Ba2CaFeO6 (Fm-3m) / r²SCAN+U / vibrational contribution to the free energy at 50 K 52 meV atom⁻¹ / vibrational contribution to the free energy at 100 K 50 meV atom⁻¹ / vibrational contribution to the free energy at 200 K 37 meV atom⁻¹ / vibrational contribution to the free energy at 298 K 16 meV atom⁻¹ / vibrational contribution to the free energy at 600 K -87 meV atom⁻¹ / vibrational contribution to the free energy at 1000 K -281 meV atom⁻¹
orthorhombic LaScO3 / r2SCAN meta-GGA / convex hull distance ΔE_hull 0.0 meV atom⁻¹ / cohesion energy 7.13 eV per atom / crystallographic density Dx 5.78 g/cm^3; vs experiment: density = 5.786 g/cm³ (perovskite, from unit-cell volume)
Cd1 Hg1 Se2 (Cm, #8), valence-band holes / r²SCAN with spin–orbit coupling (remark: The undoped crystal's own electrons and holes change the coefficient by 10 μV/K or more up to 10¹⁹ per cm³ at 300 K, up to 10¹⁹ at 600 K and up to 10²⁰ at 900 K, and the second set's often at heavier doping and lower temperature too. Those values, of which some even have their sign reversed, hang on the gap, and on giving electrons and holes the same relaxation time. r2SCAN usually makes a gap too narrow. HSE06 gives these bands a gap of 0.54 eV) / maximum PF/τ at 300 K with a Seebeck coefficient of at least 100 μV/K in magnitude 6.0 ×10¹⁰ W/(m K² s) / maximum PF/τ at 600 K with a Seebeck coefficient of at least 100 μV/K in magnitude 26 ×10¹⁰ W/(m K² s)
Ga1 La1 O3 (Imma, #74), CB electrons / HSE06 with spin–orbit coupling / S (600 K, doping 1e+18 cm⁻³) -470 uV/K / S (600 K, doping 1e+19 cm⁻³) -275 uV/K / S (600 K, doping 1e+20 cm⁻³) -108 uV/K
As4 Ca3 Cu2 Mg2 (P-3m1, #164), valence-band holes / HSE06 with spin–orbit coupling / S (600 K, doping 1e+18 cm⁻³) 479 uV/K / S (600 K, doping 1e+19 cm⁻³) 287 uV/K / S (600 K, doping 1e+20 cm⁻³) 122 uV/K
Gd3Bi5O12 (I-43m) / r²SCAN and HSE06 / single-crystal elastic constant C11 133 GPa / single-crystal elastic constant C12 33.2 GPa / single-crystal elastic constant C44 35.1 GPa
As1 Pd1 Tb1 (Pnma, #62) / r²SCAN with spin–orbit coupling (remark: The undoped crystal's own electrons and holes change the coefficient by 10 μV/K or more up to 10¹⁹ per cm³ at 300 K, up to 10²⁰ at 600 K and up to 10²⁰ at 900 K, and the second set's often at heavier doping and lower temperature too. Those values, of which some even have their sign reversed, hang on the overlap, and on giving electrons and holes the same relaxation time. r2SCAN can close a real gap. In the DFT code and without spin-orbit coupling, HSE06 gives these bands no gap) / undoped electrical conductivity over relaxation time along the a axis at 300 K 1.1 ×10¹⁸ per Ω m s / undoped electrical conductivity over relaxation time along the a axis at 600 K 2.6 ×10¹⁸ per Ω m s / undoped electrical conductivity over relaxation time along the a axis at 900 K 4.5 ×10¹⁸ per Ω m s / undoped electrical conductivity over relaxation time along the b axis at 300 K 5.7 ×10¹⁸ per Ω m s / undoped electrical conductivity over relaxation time along the b axis at 600 K 13 ×10¹⁸ per Ω m s / undoped electrical conductivity over relaxation time along the b axis at 900 K 21 ×10¹⁸ per Ω m s
C1 S3 Tl2 (C2/c, #15), valence-band holes / r²SCAN with spin–orbit coupling / S (900 K, doping 1e+18 cm⁻³) 808 uV/K / S (900 K, doping 1e+19 cm⁻³) 612 uV/K / S (900 K, doping 1e+20 cm⁻³) 414 uV/K / S (900 K, doping 1e+21 cm⁻³) 218 uV/K
BaGeTeO6 (P-31c), at 300 K / r2SCAN meta-GGA / lattice thermal conductivity along the a axis within a single 100 nm grain 7.2 W m-1 K-1 / lattice thermal conductivity κL of an individual 100 nm crystallite along the b axis 7.2 W m-1 K-1 / lattice contribution to the thermal conductivity along c within one grain of size 100 nm 2.9 W m-1 K-1
cubic perovskite CsCaH3 / r2SCAN meta-GGA (remark: without LO-TO splitting) / highest optical phonon frequency at Γ 1012 cm⁻¹
Cd1 Mg1 S1 Se1 (R3m, #160), valence-band holes / r²SCAN with spin–orbit coupling / S (900 K, doping 1e+18 cm⁻³) 662 uV/K / S (900 K, doping 1e+19 cm⁻³) 464 uV/K / S (900 K, doping 1e+20 cm⁻³) 274 uV/K / S (900 K, doping 1e+21 cm⁻³) 124 uV/K
cementite-type Pd3Si / r²SCAN with spin–orbit coupling (remark: The undoped crystal's own electrons and holes change the coefficient by 10 μV/K or more up to 10²¹ per cm³ at 300 K, up to 10²¹ at 600 K and up to 10²¹ at 900 K, and the second set's often at heavier doping and lower temperature too. Those values, of which some even have their sign reversed, hang on the overlap, and on giving electrons and holes the same relaxation time) / 300 K thermoelectric power (TEP) without doping -7 uV/K / 600 K thermoelectric power (TEP) without doping -1 uV/K / 900 K thermoelectric power (TEP) without doping 4 uV/K